Simulation summary

r2SCAN on HSE06 geometries run on B4 ZnO, nitrogen-vacancy pair (NO–VZn), charge 0, spin 1/2, about C1 symmetry, nucleus: Zn with 4 O at 1.94 to 2.06 Å, 2.89 Å from the atom with the most spin (remark: this charge is never the stable one; the isotropic part lacks core polarization) finished: ⁶⁷Zn Fermi contact parameter a = -0.04 MHz, axial hyperfine parameter b(⁶⁷Zn) (where A∥ = a + 2b) = 0.81 MHz
r2SCAN on HSE06 geometries run on IGZO (space group P2/m), substitutional Tc impurity at the Ga site, Ga and Zn ordered in rows, charge +2, spin 1, about Cs symmetry, nucleus: Zn with 4 O at 1.93 to 2.05 Å, 3.29 Å from the atom with the most spin, mean of 2 alike (remark: the isotropic part lacks core polarization) finished: ⁶⁷Zn Fermi contact parameter a = 4.90 MHz, axial hyperfine parameter b(⁶⁷Zn) (where A∥ = a + 2b) = 0.25 MHz